At the PBE level, a neutral vacancy on the nitrogen sublattice in zirconium nitride ZrN in P63/mmc, No. 194 (36-atom simulation cell) shows a DOS within ~0.4 eV of EF of 0.303 states/eV per atom.
According to PBE, oxygen at the nitrogen position (next to 2 Mo and 4 Ta) in tantalum molybdenum nitride TaMoN2 in Pmm2, No. 25 (12.5% O-doped) has a DOS within ~0.4 eV of EF of 0.428 states/eV per atom.
At the PBEsol level, tantalum at the niobium position in niobium molybdenum nitride NbMoN2 in P-6m2, No. 187 (substituted fraction x = 1/8) shows a DOS within ~0.4 eV of EF of 0.402 states/eV per atom.
According to PBEsol, Mo substituting for Nb in SbNbTe4 in P2/m (1 in 4) has a DOS within ~0.4 eV of EF of 0.531 states/eV per atom.
At the PBE level, the Na-Ga compound NaGa3 in Fm-3m, No. 225 (remark: doubtful) shows a DOS within ~0.4 eV of EF of 0.304 states/eV per atom.
According to PBE, a neutral Hf vacancy (15-fold site) in Hf5Ga3 in P63/mcm (32-atom cell) (remark: doubtful: the average over energy may be far from the value at the Fermi level itself, and can even change the other way) has a DOS within ~0.4 eV of EF of 0.791 states/eV per atom.
According to r2SCAN+rVV10, ordered MoSe0.75Te1.25 in Pm, No. 6 has a DOS within ~0.4 eV of EF of 0.297 states/eV per atom.
According to PBEsol, phosphorus at the carbon position in alpha-WC (substituted fraction x = 1/18) has a DOS within ~0.4 eV of EF of 0.137 states/eV per atom.
According to PBE, a neutral vacancy on the sulfur sublattice (site 1 of 3) in ordered CuS0.5Se0.5 in P3m1, No. 156 (36-atom simulation cell) has a DOS within ~0.4 eV of EF of 0.414 states/eV per atom.
At the PBE level, lead at the tungsten position in tantalum tungsten molybdenum nitride TaWMoN3 in R3, No. 146 (+0.75% (0001) epitaxial strain, dopant fraction 1/4) shows a DOS within ~0.4 eV of EF of 0.437 states/eV per atom.
At the LDA level, silver at the gold position in cubic Laves phase NaAu2 (substituted fraction x = 1/16) (remark: doubtful: the k-mesh, or the interpolation on it, may be too coarse) shows a DOS within ~0.4 eV of EF of 0.258 states/eV per atom.
According to PBE, Hf2CuAl3 in Cm has a DOS within ~0.4 eV of EF of 0.373 states/eV per atom.
At the PBE+D3(BJ) level, silver at the copper position (8-fold site) in ordered CuSe0.5Te0.5 in Pmm2, No. 25 (substituted fraction x = 1/16) shows a DOS within ~0.4 eV of EF of 0.443 states/eV per atom.
According to PBEsol, Cd substituting for Au in PdAu in R-3m (under +0.8% of biaxial strain in the (0001) plane ({111} on the underlying cubic axes), 1 in 16) has a DOS within ~0.4 eV of EF of 0.611 states/eV per atom.
According to PBE+rVV10L, a neutral vacancy on the titanium sublattice in hafnium titanium nitride HfTi2N3 in P-3m1, No. 164 (24-atom simulation cell) has a DOS within ~0.4 eV of EF of 0.334 states/eV per atom.
At the r2SCAN level, germanium at the antimony position in CuPt-ordered InAs0.5Sb0.5 in R3m, No. 160 (substituted fraction x = 1/7) shows a DOS within ~0.4 eV of EF of 0.136 states/eV per atom.